Calculated properties

When the (10-10) surface of 2H-SiC [P63mc] (10.7 Å film, hydrogen-capped) is calculated with r2SCAN+D4, the CBM depth below vacuum is 2.0 eV.